DFT results

dehydrated amorphous SiO2 with strained, exposed Si sites and 1.4 free OH/nm², C atom (in C5H9O2; bonded to 4 C) of reacted tBuCOOH (split into C5H9O2 (on Si) and H (on O)), surface coverage 0.69 nm⁻²
functional: r2SCAN ΔSCF on r2SCAN+rVV10 geometries
remark: its lab check passed, but had no case like this; one small patch, and a learned potential made the glass; the surface is metastable, as it has a lower form; other products may be lower
C 1s binding energy (referenced to the vacuum level of the adsorbate-free surface, calibrated to one measured line): 291.36 eV